First-principles data

| Formula | System | Functional | Remark | Unrelaxed removal energy of neutral SiCl (all atoms fixed) [eV] |
|---|---|---|---|---|
| Si(111), with one H on each top Si atom, then modified (H replaced by Cl: 2.6 per nm²) | recoil ejection of SiCl from the surface, kick along the outward normal to the group SiCl as a whole, which has 3 Si-Si bonds to the surface and whose Si lies 2.08 Å below the highest atom, 1.15 nm² cell at 0 K | HSE06 on r2SCAN geometries | the same calculation in r2SCAN missed its lab check on differences between elements' cohesive energies | 6.41 |